Calculated properties

We ran DFT (PBEsol) on the manganese impurity at the asymmetric Σ9 CSL boundary on (111)/(-1-15), tilted about [1-10], in fcc Cu (1 solute atom per 1.00 nm²) (remark: the same calculation in r2SCAN missed its lab check) and found that its segregation energy from a substitutional site in bulk Cu (negative if bound) (most stable site) is -0.17 eV.
We ran r2SCAN+rVV10 on the reaction SiH2Cl* → SiHCl* + H* (decomposition of an adsorbed fragment; the group's H moves to a surface Si atom that is two bonds from its site, and its Si atom bonds to a surface Si atom that is two bonds from its site) at the two atoms of one dimer (Si-SiH2Cl and Si-Cl) on otherwise clean Si(001)-2×1, strained by −3.0% in its plane (2.22 nm² cell) (remark: a state with two lone dangling bonds may have a lower, spin-polarized form) and found that its zero-point correction to the reaction energy is 0.01 eV.
We ran scalar-relativistic r2SCAN on a free pair of neutral helium and iron atoms (most stable electronic state found) and found that its energy of the next electron configuration found above the lowest (2.6 Å apart) is 0.07 eV, its energy of the next electron configuration found above the lowest (2.8 Å apart) is 0.04 eV and its energy of the next electron configuration found above the lowest (3 Å apart) is 0.02 eV.
When the gas-phase reaction RuF5 + N2H4 → Ru(NH2NH)F4 + HF is calculated with r2SCAN-D4//ωB97X-D3(BJ) (remark: the same calculation in ωB97M-V missed its lab check on activation energies), the activation enthalpy at 298 K (from separated reactants, quartet path) is -66.8 kJ/mol.
When the wet-etch step in which H3PO4 in water breaks the Si-N bond of the SiBN cluster model Si(OH)3-NHBH2 (3 additional explicit water molecules, 1 M etchant, direct pathway without adduct formation) is calculated with PBE0-D3(BJ)/SMD//B3LYP-D4 (remark: this method missed its lab check; the change with temperature is unreliable; ωB97M-V's Si-N barriers are far below those from measured etch rates), the log10 of the Eyring rate per bond in s⁻¹ (80 °C, 1 mol/L of etchant) is -3.9 and the log10 of the Eyring rate per bond in s⁻¹ (160 °C, 1 mol/L of etchant) is -2.6.
We ran HSE06 (relaxed in HSE06) on F on O's site in amorphous Ga2O3 (at an O site originally bonded to Ga at 1.86 Å, Ga at 1.94 Å, Ga at 2.05 Å, Ga at 2.08 Å) (remark: a learned potential made the glass; not checked against measurements; one site in one model; a lower form of another sort isn't counted) and found that its reaction energy of filling the O vacancy (negative if favourable) (from ½F2, charge 0 when empty and +1 when filled, Fermi level at the conduction band minimum) is -3.19 eV and its reaction energy of filling the O vacancy (negative if favourable) (from ½F2, charge +2 when empty and +1 when filled, Fermi level at the conduction band minimum) is -4.45 eV.
When hydroxylated α-Al2O3(0001), with 15.3 bridging OH per nm², after adsorbing 1.5 HCl per nm² (1.37 nm² cell) is calculated with r2SCAN+rVV10, the mean Bader charge (added H bonded to 1 O) is 0.59 e and the mean H-O bond length (added H bonded to 1 O) is 1.087 Å.
We ran optB88-vdW//rev-vdW-DF2 on an overlayer of NH on the Si-terminated hexagonal MoSi2(10-11) surface (A = 1.07 nm²) (remark: not checked against measurements; the surface itself rearranges; at best metastable in rev-vdW-DF2) and found that its mean formation energy per adsorbate (18.7 per nm², against NH3(g) and H2(g)) is -0.26 eV.
When the Ru-for-Al substitution at the coincidence-type interphase boundary between (110)-oriented RuAl and (0001)-oriented Ti (substituting on the most compressed Al site, one antisite atom per 1.26 nm², matched at 10:18 surface cells, rotated by 5.3°, Ti strained by -2.2% and -4.2%) is calculated with r2SCAN meta-GGA (remark: not checked against measurements; an idealized interface, with no sites tried inside the Ti; a lower structure may exist; a lower, rearranged form isn't counted), the segregation energy from a substitutional site in bulk RuAl (negative if bound) is 0.11 eV.
We ran LAK on r2SCAN geometries on an O atom (bonded to 1 In, 1 Ga and 1 Zn; to 1 In, 1 Ga and 2 Zn without the defect; 1.61 Å from the defect) at interstitial H (charge +1; as a hydroxyl; nearest metals Zn at 2.2 Å, Zn at 2.4 Å, Ga at 2.4 Å, Zn at 2.5 Å and Zn at 2.5 Å) in amorphous oxide with a metal composition of In:Ga:Zn = 1:3:2 (remark: such values missed their lab check; a learned potential made the glass; the sign means little, as η is near 1) and found that its quadrupole coupling C_Q of ¹⁷O is 3.64 MHz.
When a Zn atom (bonded to 3 O and 1 H; to 4 O without the defect; 1.94 Å from the defect) at an O vacancy holding one H (charge +1; as H on metal; the missing O was bonded to 1 Ga and 2 Zn; nearest metals Ga at 1.8 Å, Zn at 2.1 Å, Zn at 2.8 Å, In at 3.1 Å and Ga at 3.7 Å) in amorphous InGaZnO4 of low density (4.75 g/cm³) is calculated with HSE06 on r2SCAN geometries (remark: such values missed their lab check; a learned potential made the glass), the quadrupole coupling C_Q of ⁶⁷Zn is 33.7 MHz.
We ran HISS on near-interfacial V_O defect with one F atom added, a-SiO2 on a-InGaZnO4, model #2 (distance from interface 1 into the amorphous SiO2: 0.4 Å) (remark: one site in one model; includes a wider rearrangement of the stack; not checked against measurements) and found that its binding energy (positive if bound) relative to a free F atom (charge +1 before and after) is 6.97 eV, its binding energy (positive if bound) relative to a free F atom (charge 0 before and after) is 3.58 eV, its binding energy (positive if bound) relative to a free F atom (Fermi level at the VBM of amorphous InGaZnO4) is 4.71 eV, its binding energy (positive if bound) relative to a free F atom (Fermi level at mid-gap of amorphous InGaZnO4) is 6.49 eV and its binding energy (positive if bound) relative to a free F atom (Fermi level at the CBM of amorphous InGaZnO4) is 5.38 eV.
When the reaction SiH3CH3(g) → SiH3* + CH3* (dissociative adsorption) at the two atoms of one dimer (bare Ge and bare Ge) on otherwise H-covered Si(001)-2×1 (2.36 nm² cell) is calculated with RPBE//r2SCAN+rVV10 (remark: r2SCAN+rVV10 missed its lab check on barriers), the activation barrier (from the adsorbed state) is 1.51 eV, the transition-state energy (relative to the separated reactants) is 1.70 eV, the reverse barrier is 2.66 eV and the overall barrier (largest rise from any state to a later one) is 1.70 eV.
When the aqueous cleavage of the Si-C bond of Si(OH)3-CH2OH (a cluster model of a low-k film, as made or after a plasma) by water (associative mechanism, in pure water, 3 extra water molecules treated explicitly) is calculated with ωB97M-V/C-PCM//B3LYP-D4 (remark: this method missed its lab check; the change with temperature is unreliable), the log10 of the Eyring rate per bond in s⁻¹ (80 °C, in pure water) is -13.2 and the log10 of the Eyring rate per bond in s⁻¹ (160 °C, in pure water) is -10.1.
When the B-B pair (B_Si–B_Si) in beta-Si3N4 (lowest-energy structure taken separately for each charge) is calculated with r2SCAN meta-GGA (remark: the pair may not be bound; not checked against measurements), the relaxation volume (charge -2, Fermi level at the valence band top) is -13.2 Å³, the relaxation volume (charge -2, Fermi level at the conduction band bottom) is -17.9 Å³, the slope of the formation energy with tensile biaxial strain in the (001) plane (charge -2, Fermi level at the valence band top) is 339 meV/%, the slope of the formation energy with tensile strain under uniaxial stress along [100] (charge -2, Fermi level at the valence band top, minimum over orientations) is 91 meV/% and the slope of the formation energy with tensile strain under uniaxial stress along [100] (charge -2, Fermi level at the valence band top, maximum over orientations) is 107 meV/%.
We ran r2SCAN meta-GGA on Pt incorporated on the Si sublattice (Pt_Si) in quartz (SiO2) (space group P3221, no. 154) (overall spin moment 1 μB when the defect charge is +1, 2 μB when it is 0) (remark: the spin is unsure; a lower electronic state was found; such values missed their lab check) and found that its emission width at 0 K (electron capture at charge +1) is 0.57 eV.
When NbCl5 on clean monoclinic ZrO2(-111) (0.75 intact molecules per nm²) is calculated with rev-vdW-DF2//r2SCAN+rVV10 (remark: not checked against measurements), the adsorption energy (negative if bound) is -2.87 eV.
We ran harmonic transition-state theory on RPBE//rev-vdW-DF2 on the elementary step cyclo[CH(SiCl2)CHCHCHCH]* → cyclo[CH(SiCl)CHCHCHCH]* + Cl* over Si-terminated RhSi(011) (MnP structure, lattice parameters b < a < c) and found that its log10 of the forward rate constant in s⁻¹ (200 °C) is 9.6, its log10 of the forward rate constant in s⁻¹ (300 °C) is 10.2, its log10 of the forward rate constant in s⁻¹ (400 °C) is 10.6 and its log10 of the backward rate constant in s⁻¹ (300 °C, per site at unit coverages) is 8.9.
We ran r2SCAN meta-GGA on Ta-vacancy-assisted migration of Ta-site Ti in WC-type TaN (path: the lowest for long-range travel within one plane) (remark: not checked against measurements) and found that its lowest principal value of the saddle's elastic dipole less the ground state's orientation average (positive if it expands the crystal) is 0.1 eV, its middle principal value of the saddle's elastic dipole less the ground state's orientation average (positive if it expands the crystal) is 1.5 eV and its highest principal value of the saddle's elastic dipole less the ground state's orientation average (positive if it expands the crystal) is 16.9 eV.
We ran PBE0-D3(BJ)//ωB97X-D3(BJ) on the gas-phase protolysis WCl6 + HN(CH3)2 → W(N(CH3)2)Cl5 + HCl (remark: the same calculation in ωB97M-V missed its lab check on transition metals' reaction enthalpies) and found that its reaction enthalpy at 298 K is -33.7 kJ/mol.
When the ligand transfer F* + SiCl4 → Cl* + SiFCl3, which hands Cl to a top In atom (originally bonded to 3 O and 3 F) on fluorinated bixbyite In2O3(111), with 3.4 F per nm² (1.78 nm² cell) is calculated with HSE06-D3(BJ)//r2SCAN+rVV10 (remark: not checked against measurements), the adsorption energy before reaction (negative if bound) is -0.59 eV, the reaction energy (from the separated reactants to the separated products) is -1.01 eV, the reaction energy (from the separated reactants to the adsorbed products, before desorption) is -1.61 eV and the desorption energy of the gaseous product is 0.60 eV.
When Al at the coincidence interface of Cu(111) with Ti-terminated TiN(111) (most stable interstitial site, one solute atom per 0.66 nm², matched at 4:3 surface cells, rotated by 30°, TiN strained by -2.4% and -2.4%) is calculated with r2SCAN meta-GGA (remark: not checked against measurements; an idealized interface, with no sites tried inside the TiN), the segregation energy from a substitutional site in bulk Cu (negative if bound) is 0.89 eV.
We ran transition-state theory on rev-vdW-DF2//r2SCAN+rVV10 on the reaction MoCl5 → MoCl4* + Cl* at a full inhibitor layer of 3-hexyne (bound by hexyne + H* → C6H11*; 2.7 per nm²), less one molecule per cell, on amorphous MoO3 with 4.1 OH per nm² (a model of molybdenum's native oxide) (1.46 nm² cell, gas at 10 Pa) (remark: not checked against measurements; one patch of a glass that a learned potential made; the top may be a constrained point on the way into the layer; with estimated vibrations) and found that its log10 of the rate constant of the reaction from the adsorbed state in s⁻¹ (400 °C) is 10.7.
We ran scalar-relativistic Hartree-Fock on a free pair of neutral scandium and barium atoms (state: lowest found, energy reference: free atoms) (remark: not checked against measurements) and found that its interaction energy (0.6 Å apart) is 1079.9 eV, its interaction energy (0.7 Å apart) is 649.0 eV, its interaction energy (0.8 Å apart) is 419.3 eV, its interaction energy (0.9 Å apart) is 284.3 eV, its interaction energy (1 Å apart) is 194.5 eV and its interaction energy (1.1 Å apart) is 132.0 eV.